Computed values

Q: What does r2SCAN give for Pb6Cd2TeSSe6 in I4mm, #107 (remark: doubtful: the gap is so narrow that the bands may be crossed or inverted)?
A: The calculated bandgap energy is 0.11 eV.